Sc-Hf-Ir-Ga compound ScHfIrGa [No. 99] by r²SCAN -> states at Fermi level with spin-orbit coupling 0.48 per eV per atom
MgIrAs (magnesium iridium arsenide) [No. 62] by r²SCAN -> states at the Fermi level 0.32 per eV per atom
Cs₃Nd₂ScTe₆ (cesium neodymium scandium telluride) [No. 12] by r2SCAN+rVV10 shifted to the HSE06 gap -> refractive index at long wavelengths 2.53, electronic permittivity 6.40, refractive index at 589 nm 2.93, birefringence at long wavelengths 0.151, birefringence at 589 nm 0.335, onset of direct absorption at 1 per μm 2.50 eV
AlRhNpO₆ (aluminum rhodium neptunium oxide) [No. 102] by r²SCAN -> nearest neighbours (Al–O) 1.89 Å, nearest neighbours (Rh–O) 2.02 Å, nearest neighbours (Np–O) 2.06 Å
Li₂AgTiF₈ (lithium silver titanium fluoride) [No. 65] by r²SCAN -> electron mass (along a) 9.5 m_e, electron mass (along c) 13 m_e
Ra₃HfSn₂O₉ (radium hafnium tin oxide) [No. 164] by r²SCAN -> hole mass (in the ab plane) 2.2 m_e, hole mass (along c) 2.5 m_e
Y₆Sr₇SeF₃₀ [No. 148] by r²SCAN -> elastic constant (C15) -4.1 GPa
Ca-In-Ga compound Ca₂InGa₆ [No. 164] by r²SCAN -> unscreened plasma energy of free electrons 5.13 eV, least unscreened plasma energy over polarisations 3.67 eV, lowest plasmon 12.95 eV, plasmonic quality −ε1/ε2 at 633 nm 0.56, sunlight absorbed by an opaque piece 29 %, daylight through a 10 nm film 18 %
C₈H₁₆N₂O₆Zn [No. 14] by r2SCAN+rVV10 -> shear modulus 12.9 GPa, Young's modulus 32.4 GPa, Poisson ratio 0.25, density 1.94 g/cm³, hydrostatic bulk modulus 18.9 GPa, universal anisotropy index 1.2
Zr-Ni-Al compound ZrNiAl₅ [No. 123] by r²SCAN -> permittivity at 633 nm (ε1) 3.7, permittivity at 633 nm (ε2) 19
Y-Al compound Y₄Al₃ [No. 191] by r²SCAN -> magnetic moment 0.00 μB per atom
Pd6Ag2Au [Fmmm] by r²SCAN -> interband ε2 (0.5 eV) 65, interband ε2 (0.75 eV) 50, interband ε2 (1 eV) 37, interband ε2 (1.25 eV) 28, interband ε2 (1.5 eV) 24, interband ε2 (2 eV) 16
IrTe₆Br₃ [No. 167] by r2SCAN+rVV10 -> mean Bader basin volume (Ir) 19.9 Å³, mean Bader basin volume (Te) 30.5 Å³, mean Bader basin volume (Br) 35.7 Å³
Ca2Pt2Zn3 [C2/m] by r²SCAN -> interband ε2 (0.5 eV) 57, interband ε2 (0.75 eV) 53, interband ε2 (1 eV) 44, interband ε2 (1.25 eV) 29, interband ε2 (1.5 eV) 18, interband ε2 (2 eV) 9.0
U-Co-Al compound UCoAl₄ [No. 189] by r²SCAN -> width of hyperbolic range 0.00 eV, mean interband ε2 from 800 to 2500 nm 53
C₁₆H₁₁ClN₂O₄ [No. 2] by r2SCAN+rVV10 -> electron mass (at 2° from a) 19 m_e
FeMg₃Ca₄Si₈O₂₄ [No. 1] by r2SCAN+U -> elastic constant (C11) 238 GPa, elastic constant (C12) 66.6 GPa, elastic constant (C13) 64.8 GPa, elastic constant (C22) 213 GPa, elastic constant (C23) 77.1 GPa, elastic constant (C33) 208 GPa
NaPrS₂ (sodium praseodymium sulfide) [No. 166] by r²SCAN -> distance to the next valence band 0.00 eV
ScRuB₄ (scandium ruthenium boride) [No. 55] by r²SCAN -> wavelength (dip in reflectance) 620 nm, reflectance (dip in reflectance) 43 %
BaZnGe [P63/mmc] by r²SCAN -> permittivity at 633 nm (ε1) 1.2, permittivity at 633 nm (ε2) 16
MnCo4Zn [C2/m] by r²SCAN -> states at the Fermi level 0.62 per eV per atom
Y₄Se₃S₂ [No. 12] by r2SCAN+rVV10 -> shear modulus 37.1 GPa, Young's modulus 92.7 GPa, Poisson ratio 0.25, density 4.80 g/cm³, hydrostatic bulk modulus 61.1 GPa, universal anisotropy index 1.1
NaLiRhF₅ (sodium lithium rhodium fluoride) [No. 15] by HSE06 -> theoretical band gap 3.69 eV
LiY3SiS7 [P63] by r2SCAN shifted to the HSE06 gap -> onset of direct absorption at 1 per μm 3.51 eV, theoretical onset above band gap 0.26 eV, onset of direct absorption at 10 per μm 3.87 eV, direct absorption at 589 nm 0.00 per μm, efficiency of an ideal solar cell 0.5 μm thick by direct absorption 1.2 %
usovite-type Fe₂CuCaBa₂F₁₄ by r2SCAN+U -> mean Bader charge (Ba) 1.77 e, mean Bader charge (Ca) 1.70 e, mean Bader charge (Cu) 1.45 e, mean Bader charge (Fe) 2.12 e, mean Bader charge (F) -0.78 e
Eu2GeO5 [C2/c], 151Eu Mössbauer spectrum by r²SCAN -> mean isomer shift against EuF3 1.5 mm/s
Au-Ga compound Au₇Ga [No. 225] by r²SCAN -> reflectance (450 nm) 52 %, reflectance (550 nm) 63 %, reflectance (633 nm) 72 %, reflectance (650 nm) 73 %
K₃BiO₃ (potassium bismuth oxide) [No. 217] by r²SCAN -> nearest neighbours (Bi–O) 2.08 Å, nearest neighbours (K–O) 2.68 Å
HfCuNaSe₂S [No. 63] by r²SCAN -> quadrupole coupling size (Cu) 8.90 MHz, highest NQR line (Cu) 4.52 MHz, field gradient Vzz (Hf) 6.12 ×10²¹ V/m², field gradient's asymmetry (Hf) 0.69, quadrupole coupling size (Hf) 499 MHz, highest NQR line (Hf) 101 MHz
MgCuBa₂Sb₂F₁₄ [No. 2] by r2SCAN+U -> mean Bader charge (Ba) 1.76 e, mean Bader charge (Cu) 1.42 e, mean Bader charge (Mg) 1.80 e, mean Bader charge (Sb) 2.25 e, mean Bader charge (F) -0.80 e
HfNF [P21/c] by r²SCAN -> mean Bader charge (Hf) 2.55 e, mean Bader charge (N) -1.73 e, mean Bader charge (F) -0.82 e
Ga2SnBi [P21/m] by r2SCAN+rVV10 -> formation energy 0.12 eV per atom